Calculated properties

| crystal | symmetry | case | functional | remark | result |
|---|---|---|---|---|---|
| AgGa6Sn | P4/mmm | Mg-on-Ag substitution (Mg_{Ag}), substitution level 1/4 | r²SCAN | - | average DOS within approximately ±0.4 eV of the Fermi level 0.343 states/eV per atom |
| 2H-Se2Ta | P6_3/mmc | O-on-Se substitution (O_{Se}), substitution level 1/16 | HSE06+D3(BJ) | - | substitutional energy -1.81 eV |
| CaGaScZn | F-43m | - | HSE | - | computed energy band gap 0.00 eV |
| D03 AlCu3 | - | W-on-Cu substitution (W_{Cu}) (next to 4 Al and 4 Cu), substitution level 1/24 | r²SCAN | - | lattice constant a 5.815 Å; mean dopant–neighbour distance over the 8 closest atoms 2.585 Å; lattice volume change on a per-atom basis 1.713 % |
| Fe4Co3 | R-3m | - | BEEF-vdW | doubtful: it includes the strain energy of another functional's geometry | formation energy per atom -0.06 eV/atom |
| AuBa6PdPt2 | R3 | neutral Ba vacancy (V_{Ba}) (site 2 of 2), vs. pure elements, 30 atoms/cell | HSE | doubtful: it includes the strain energy of another functional's geometry | formation energy E_f 2.25 eV |
| Ge2HoNi | Cmcm | - | HSE | - | average DOS within approximately ±0.2 eV of the Fermi level 0.309 states/eV per atom; spin polarization near the Fermi level 1.29 %; max. atomic spin moment m_s 4.042 Bohr magnetons |
| SrNiSi2 | R3m | neutral Si interstitial, 32-atom cell | HSE | - | average DOS within approximately ±0.4 eV of the Fermi level 0.267 states/eV per atom |
| Ga8P2As4BiSb | I-42m | - | PET-MAD-S 1.6 (machine-learned potential) | - | modulus of rigidity (Hill average) 40.05 GPa; Hill-averaged Young's modulus 98.59 GPa; ω_max(Γ) of the simulation cell 339.2 1/cm; mixing energy relative to Ga4PAs2Sb and Ga4PAs2Bi in the P-4m2 structure 1.388 meV atom⁻¹; Voigt-Reuss-Hill Poisson ratio ν_VRH 0.231; polycrystalline longitudinal sound velocity 4.587 km/s |
| AgAuIn2Sn2 | P-4m2 | - | GGA-PBEsol | - | mixing energy relative to AgInSn and AuInSn in the F-43m structure 1.808 meV atom⁻¹ |
| InO4Ta | I4_1md | neutral O vacancy (V_{O}) (next to 1 In and 2 Ta), supercell of 24 atoms | RS-DDH | - | computed largest spacing between adjacent energy levels near the Fermi level 2.700 eV; computed energy separation between the highest filled and lowest empty states 2.700 eV |
| Ti3VC3 | Cmcm | (001) surface, 8.6 Å film | HSE | doubtful: it includes the strain energy of another functional's geometry | surface formation energy 1.84 J/m2 |
| Cd2Se3Zn (10-10) surface | P31m | 18.8 Å slab | WC | - | electron affinity χ 4.39 eV |
| Pt5In | C2/m | - | vdW-DF-cx | - | computed energy band gap 0.00 eV |
| Hf3Zr3GaBi2 | P-62m | - | PET-OMAD-S (machine-learned potential) | - | atomic volume 21.8 Å^3/atom |
| CoNi6Pt | P-6m2 | neutral Ni vacancy (V_{Ni}) (site 2 of 2), vs. pure elements, 24 atoms/cell | DFT-LDA | doubtful: it includes the strain energy of another functional's geometry | formation energy E_f 2.06 eV |
| ordered ZrIn0.5Al0.5 (110) surface | P4/mmm | 4.3 Å slab | r²SCAN+rVV10 | - | work function Φ 3.79 eV |
| ordered Sn0.125Si0.875 | P2_1/m | Al-on-Sn substitution (Al_{Sn}), substitution level 1/8 | rev-vdW-DF2 | - | average DOS within approximately ±0.4 eV of the Fermi level 0.117 states/eV per atom |
| LaZrN2 | R-3m | Pb substituting for Zr, 1 in 7 | r²SCAN+SOC | - | average DOS within approximately ±0.4 eV of the Fermi level 0.261 states/eV per atom |
| AsO8PSc2 | Amm2 | - | GAM | - | computed energy band gap 3.15 eV |
| AsIn10N2P5Sb2 | Pm | - | PET-OMAD-S (machine-learned potential) | - | polycrystalline longitudinal sound velocity 4.124 km/s; aggregate shear-wave velocity V_S 2.059 km/s; Debye temperature from elastic constants 234.9 K |
| ordered SnTe0.75S0.25 | Cmc2_1 | - | rev-vdW-DF2 | - | atomic volume 30.6 Å^3/atom |
| Fe2PtPd | P4/mmm | (110) surface, 7.6 Å film | HSE | doubtful: the run may have ended in a false, metastable or unconverged electronic or spin state | work function Φ 4.61 eV |
| AlCoHf | P-62m | - | HSE | doubtful: it includes the strain energy of another functional's geometry | formation energy per atom -0.37 eV/atom |
| Cu2InS2Se | Cc | - | PET-OMAD-S (machine-learned potential) | - | formation energy per atom -0.38 eV/atom |
| Nb6WZn | I4/mmm | neutral W vacancy (V_{W}), vs. pure elements, 32 atoms/cell | HSE | doubtful: it includes the strain energy of another functional's geometry | formation energy E_f 2.30 eV |
| Pt2Sc4Zn | R-3m | Mg-on-Sc substitution (Mg_{Sc}) (11-fold site), substitution level 1/16 | BEEF-vdW | - | average DOS within approximately ±0.4 eV of the Fermi level 0.762 states/eV per atom |
| AuTa8 | I4/mmm | - | PET-OMAD-S (machine-learned potential) | without LO-TO splitting | highest optical phonon frequency at Γ 165 1/cm |
| Ca2CuLa (110) surface | P4mm | 5.1 Å slab | vdW-DF3-opt1 | doubtful: it includes the strain energy of another functional's geometry | surface formation energy 0.66 J/m2 |
| Al8Fe4Lu | I4/mmm | - | PBEsol+DMFT | - | max. long-lived d moment (PM state) 0.975 Bohr magnetons; maximum instantaneous local moment of a d shell 1.917 Bohr magnetons |
| YAlSi2 | P-3m1 | (10-11) surface, 6.7 Å film | HSE | - | average DOS within approximately ±0.2 eV of the Fermi level 0.453 states/eV per atom |
| CrNSiTi | R3m | - | PET-OMat-S (machine-learned potential) | - | atomic volume 11.7 Å^3/atom |